HSE06 ΔSCF on r2SCAN+rVV10 geometries run on Si(100)-(2×1) with two F atoms per dimer, one at each end, F atom (in C4F5; bonded to C; F-C 1.35 Å) of reacted hexafluorobutadiene (split into C4F5 (on Si) and F (on Si)), coverage 0.85 per nm² (remark: not checked against measurements; other products may be lower) finished: F 1s core-level shift vs. gas-phase C4F6 (F bonded to C, F–C bond length 1.35 Å) = -0.91 eV
PBEsol ΔSCF on r2SCAN+rVV10 geometries run on unfunctionalized (10-10) face of ZnO in the wurtzite structure, F atom (bonded to 2 Zn of the surface) of reacted NF3 (split into FN (on O) and 2 × F (on Zn)), coverage 0.75 per nm² (remark: not checked against measurements; other products may be lower) finished: F 1s core-level shift (CLS) from the line of F bound to N in gas-phase NF3 = -5.82 eV
r2SCAN ΔSCF run on m-ZrO2, fluorine on the oxygen site next to magnesium on the zirconium site, charge -1, on the O site with 3 Zr at 2.05 to 2.16 Å, atom: F with 1 Mg at 2.17 Å, 2 Zr at 2.17 to 2.26 Å and 4 O at 2.57 to 2.78 Å, part of the defect (remark: such values missed their lab check, which had only other elements) finished: F 1s core-level binding energy shift relative to substitutional F on the O site in charge state +1 = -0.92 eV, initial-state F 1s binding-energy shift with respect to the F_O defect with charge +1 = -0.97 eV, final-state relaxation contribution to the F 1s BE shift (reference: F on the O sublattice at charge +1) = 0.05 eV
HSE06 ΔSCF on r2SCAN+rVV10 geometries run on bare anatase TiO2(101), F atom (bonded to B; one of 2 alike) of intact adsorbed BF3, coverage 0.86 per nm² (remark: not checked against measurements) finished: F 1s core-level shift (CLS) from the line of F bound to B in gas-phase BF3 = -3.89 eV
PBEsol ΔSCF on r2SCAN+rVV10 geometries run on F/AlN(0001) at θ = 0.75 F per surface Al, F atom (bonded to W; F-W 1.83 Å) of intact adsorbed WF6, coverage 1.00 per nm² (remark: not checked against measurements; the slab has an unscreened polarization field; a bond of the surface opens; less sure, as electrons probably drifted into a level that the hole pulls down) finished: F 1s core-level shift (CLS) from the line of F bound to W in gas-phase WF6 = -0.60 eV
RPBE ΔSCF on r2SCAN+rVV10 geometries run on bare Mo(110), F atom (in C4F4; bonded to C; one of 2 alike) of reacted hexafluorobutadiene (split into C4F4 (on Mo) and 2 × F (on Mo)), coverage 0.89 per nm² (remark: not checked against measurements; other products may be lower) finished: core-level F 1s binding-energy shift (relative to F bonded to C in gaseous C4F6, a weighted mean over 6 such atoms, after adding the adsorbate-free surface's work function) = -3.54 eV
HSE06 ΔSCF on r2SCAN+rVV10 geometries run on hydroxylated rutile SnO2(110) with surface densities of 4.7 terminal and 4.7 bridging OH per nm², F atom (in F5W; bonded to W; accepting an H bond from O; one of 4 alike) of the adsorbed product of the step O-H* + WF6 → O-WF5* + HF, coverage 0.78 per nm² (remark: not checked against measurements; the product may have lower forms) finished: F 1s core-level shift (CLS) from the line of F bound to W in gas-phase WF6 = -2.40 eV
RPBE ΔSCF on r2SCAN+rVV10 geometries run on clean (110) surface of tungsten, F atom (in CF; bonded to C) of reacted CF3 (split into CF (on W) and 2 × F (on W)), coverage 0.88 per nm² (remark: not checked against measurements; other products may be lower) finished: F 1s binding energy shift relative to F bonded to H in gas-phase HF (work function of the adsorbate-free surface added) = -4.50 eV
HSE06 ΔSCF on r2SCAN+rVV10 geometries run on bare h-La2O3(0001), F atom (bonded to 3 La of the surface; F-surface La 2.38 to 2.65 Å) of reacted hexafluorobutadiene (split into 3 × F (on La) and C4F3 (on La and O)), coverage 0.83 per nm² (remark: not checked against measurements; other products may be lower; a little less sure, as it converged slowly) finished: F 1s core-level shift vs. gas-phase C4F6 (F bonded to C, F–C bond length 1.31 Å) = -5.97 eV
r2SCAN ΔSCF on r2SCAN+rVV10 geometries run on amorphous HfO2 with a surface fluorine density of 6.7 nm⁻², F atom (bonded to Cl; F-Cl 1.70 Å) of intact adsorbed ClF3, coverage 0.84 per nm² (remark: not checked against measurements; one small patch, and a learned potential made the glass; the surface is metastable, as it has a lower form; partly dissociated, with a bond stretched by over 18%; at best metastable, as a reacted form is lower; less sure, as electrons probably drifted into a level that the hole pulls down) finished: shift in fluorine 1s binding energy from that of fluorine bonded to chlorine at a distance of 1.61 Å in ClF3 vapour = -4.32 eV, final-state (screening) part of the F 1s shift (relative to F bonded to Cl in gaseous ClF3, 1.61 Å from its heavy neighbour) = -2.50 eV
PBEsol ΔSCF on r2SCAN geometries run on wurtzite GaN [P63mc], In on Ga's site next to interstitial F, charge -1, atom: F with 5 Ga at 2.00 to 2.59 Å, 6 N at 2.32 to 2.46 Å and 1 In at 2.48 Å, part of the defect (remark: such values missed their lab check, which had only other elements) finished: F 1s core-level binding energy shift relative to substitutional F on the N site in charge state +2 = -3.27 eV
r2SCAN ΔSCF run on MgO, fluorine on the oxygen site next to fluorine on the oxygen site, charge 0, atom: F with 4 Mg at 1.92 to 2.34 Å, part of the defect (remark: such values missed their lab check, which had only other elements) finished: F 1s core-level binding energy shift relative to substitutional F on the O site in charge state +1 = -2.16 eV, initial-state F 1s binding-energy shift with respect to the F_O defect with charge +1 = -1.79 eV, final-state relaxation contribution to the F 1s BE shift (reference: F on the O sublattice at charge +1) = -0.37 eV
PBEsol ΔSCF on r2SCAN+rVV10 geometries run on bare (0001) face of beta-Si3N4, F atom (bonded to Si of the surface; F-surface Si 1.57 Å) of reacted MoF6 (split into F3Mo (on N) and 3 × F (on Si)), coverage 0.67 per nm² (remark: not checked against measurements; the surface is metastable, as it has a lower form; other products may be lower) finished: F 1s core-level shift (CLS) from the line of F bound to Mo in gas-phase MoF6 = -1.46 eV
HSE06 ΔSCF on r2SCAN geometries run on zinc-blende SiGe [F-43m], Sb on Si's site next to interstitial F, an ordered alloy, charge 0, atom: F with 1 Si at 1.85 Å, part of the defect (remark: such values missed their lab check, which had only other elements; one k-point can split like atoms by about 0.3 eV) finished: F 1s binding energy minus that of interstitial fluorine in charge state -1 = 0.36 eV
r2SCAN ΔSCF on r2SCAN+rVV10 geometries run on bare CoSi2(111), ending in a Si-Co-Si trilayer, F atom (bonded to Ta, and to Si of the surface; one of 2 alike) of intact adsorbed TaF5, coverage 0.91 per nm² (remark: not checked against measurements; partly dissociated, with a bond stretched by over 18%) finished: ΔEB(F 1s) + Φ(adsorbate-free surface), relative to the average over 5 F bonded to Ta in gaseous TaF5 = -2.35 eV, initial-state part of the F 1s shift (relative to F bonded to Ta in gaseous TaF5, a mean over 5 such atoms, after adding the adsorbate-free surface's work function) = 0.36 eV, final-state (screening) part of the F 1s shift (relative to F bonded to Ta in gaseous TaF5, a mean over 5 such atoms, after adding the adsorbate-free surface's work function) = -2.71 eV
PBEsol ΔSCF on r2SCAN geometries run on HfZrO4 [Pc, No. 7], fluorine on the oxygen site next to scandium on the hafnium site, polar orthorhombic phase, Hf and Zr in alternate (001) planes, charge -2, on the O site with 2 Zr at 2.04 to 2.16 Å and 1 Hf at 2.13 Å, atom: F with 2 Zr at 2.20 to 2.25 Å, 1 Sc at 2.27 Å and 6 O at 2.53 to 2.83 Å, part of the defect (remark: such values missed their lab check, which had only other elements) finished: F 1s core-level binding energy shift relative to substitutional F on the O site in charge state +1 = -0.91 eV